Relaxed structures from a DFT study of Zr on Ga's site next to interstitial H in Ga2O3 (C2/m)

They can include metastable forms and reference structures, such as a clean host or a free molecule. Learned potentials proposed many of the starting structures, and made any amorphous part.

A periodic cell (Ga67HO102Zr), relaxed in r2SCAN:
171
Lattice="-3.3555 -4.5596 -11.2827 -1.3864 -12.1589 5.6413 -10.8701 6.0794 -5.6413" pbc="T T T"
Ga -13.494 1.528 -15.258
O -13.045 -4.568 -13.497
O -13.082 -1.52 -13.487
O -13.029 1.531 -13.483
Ga -10.205 -0.033 -12.96
Ga -10.186 -3.061 -12.949
O -9.188 -4.575 -12.665
O -9.201 -1.542 -12.653
Ga -13.419 -6.077 -12.339
Ga -13.387 -3.056 -12.327
Ga -13.386 0.013 -12.324
O -11.548 -6.07 -11.659
O -5.379 -4.563 -11.636
O -11.521 -3.043 -11.645
O -11.524 -0.015 -11.639
O -13.6 -7.603 -10.933
O -7.422 -6.081 -10.945
O -13.576 -4.559 -10.928
O -7.451 -3.06 -10.91
O -13.582 -1.52 -10.922
Ga -11.678 -10.64 -10.259
Ga -11.762 -7.602 -10.244
Ga -5.52 -6.075 -10.248
Ga -11.683 -4.567 -10.244
Ga -5.55 -3.05 -10.226
Ga -11.694 -1.522 -10.235
Ga -11.683 1.524 -10.232
O -9.914 -7.602 -9.968
O -3.609 -6.065 -9.927
O -9.781 -4.594 -9.931
O -9.786 -1.539 -9.906
O -9.772 1.518 -9.91
Ga -8.772 -9.058 -9.654
Ga -8.772 -6.146 -9.655
Ga -8.801 -3.072 -9.607
Ga -8.809 -0.017 -9.605
O -12.043 -12.166 -9.094
O -12.103 -9.144 -9.093
O -5.728 -7.599 -9.077
O -12.106 -6.063 -9.085
O -5.89 -4.569 -9.073
O -12.048 -3.039 -9.084
O -5.9 -1.529 -9.068
O -12.036 0.004 -9.08
O -12.032 3.044 -9.082
H -7.93 -7.603 -8.905
O -8.357 -9.434 -7.859
O -8.358 -5.771 -7.861
O -8.334 -12.242 -7.832
O -8.332 -2.965 -7.836
O -8.31 0.026 -7.847
Ga -5.449 -13.688 -7.294
Ga -5.458 -10.654 -7.295
Ga -11.635 -9.159 -7.331
Ga -5.28 -7.599 -7.308
Ga -11.634 -6.044 -7.325
Ga -5.455 -4.545 -7.295
Ga -11.604 -3.011 -7.307
Ga -5.445 -1.516 -7.293
Ga -11.577 0.013 -7.305
Ga -11.561 3.043 -7.313
O -10.643 -7.601 -7.095
O -4.456 -12.168 -7.015
O -10.629 -10.665 -7.001
O -4.417 -9.166 -6.996
Zr -8.573 -7.602 -6.976
O -4.413 -6.032 -6.995
O -10.632 -4.535 -6.998
O -4.449 -3.033 -7.011
O -10.591 -1.505 -7.013
O -10.57 1.525 -7.031
O -10.568 4.56 -7.038
Ga -8.675 -13.74 -6.677
Ga -2.546 -3.035 -6.68
Ga -8.675 -1.468 -6.685
Ga -8.664 1.54 -6.691
Ga -8.718 -10.78 -6.622
Ga -8.719 -4.424 -6.625
O -6.683 -7.601 -6.054
O -6.778 -13.698 -5.984
O -6.772 -10.677 -5.971
O -12.915 -9.117 -5.991
O -12.92 -6.074 -5.989
O -6.771 -4.526 -5.974
O -6.777 -1.509 -5.989
O -6.776 1.523 -5.997
O -8.844 -12.199 -5.256
O -8.813 -9.143 -5.289
O -8.814 -6.059 -5.292
O -2.696 -4.552 -5.279
O -8.845 -3.008 -5.26
O -2.706 -1.514 -5.281
O -8.829 0.003 -5.287
O -8.827 3.038 -5.295
Ga -6.928 -12.177 -4.577
Ga -6.936 -9.153 -4.582
Ga -13.07 -7.597 -4.594
Ga -6.939 -6.045 -4.581
Ga -6.929 -3.023 -4.58
Ga -6.941 0.003 -4.59
Ga -6.938 3.037 -4.605
O -5.024 -15.203 -4.257
O -5.032 -9.125 -4.257
O -11.147 -7.605 -4.312
O -5.033 -6.074 -4.266
O -11.164 -4.567 -4.268
O -5.024 -3.033 -4.259
O -11.171 -1.519 -4.264
O -5.033 0.007 -4.264
O -11.132 1.509 -4.292
O -5.024 -12.158 -4.249
Ga -4.043 -13.681 -3.965
Ga -4.025 -10.639 -3.971
Ga -10.155 -9.123 -3.991
Ga -4.044 -7.599 -3.973
Ga -10.16 -6.085 -3.998
Ga -4.035 -4.556 -3.981
Ga -10.194 -3.04 -3.966
Ga -4.037 -1.51 -3.976
Ga -10.162 -0.01 -3.981
Ga -10.163 3.039 -3.989
O -7.28 -7.599 -3.47
O -7.299 -10.655 -3.423
O -7.298 -4.542 -3.425
O -7.294 -1.515 -3.43
O -7.302 1.52 -3.438
O -3.567 -13.675 -2.194
O -3.574 -10.633 -2.192
O -9.692 -9.111 -2.218
O -3.573 -7.598 -2.2
O -9.699 -6.088 -2.227
O -3.557 -4.565 -2.215
O -9.71 -3.042 -2.205
O -3.552 -1.527 -2.212
O -3.569 1.486 -2.2
Ga -6.827 -10.637 -1.654
Ga -6.829 -7.594 -1.682
Ga -6.83 -4.553 -1.651
Ga -6.838 -1.529 -1.653
O -5.837 -12.157 -1.368
O -5.84 -9.113 -1.382
O -5.835 -6.077 -1.395
O -11.964 -4.565 -1.379
O -5.825 -3.04 -1.375
Ga -10.049 -7.596 -1.056
Ga -10.057 -4.573 -1.066
Ga -3.905 -3.046 -1.062
Ga -3.935 -12.155 -1.037
Ga -3.936 -9.112 -1.033
Ga -3.927 -6.076 -1.044
Ga -3.923 -0.026 -1.039
O -8.16 -7.603 -0.376
O -2.034 -6.078 -0.356
O -8.19 -4.576 -0.382
O -2.019 -3.04 -0.368
O -2.053 -9.105 -0.347
O -10.216 -6.089 0.337
O -4.072 -4.563 0.333
O -4.098 -10.633 0.366
O -4.102 -7.588 0.371
Ga -2.173 -4.566 1.034
Ga -2.208 -10.636 1.054
Ga -2.213 -7.597 1.056
O -6.423 -6.051 1.348
O -6.421 -9.11 1.374
Ga -5.432 -10.629 1.671
Ga -5.444 -7.573 1.678
O -2.55 -12.161 2.205
O -2.554 -9.122 2.213
O -2.54 -6.072 2.209
Ga -2.084 -12.163 3.977
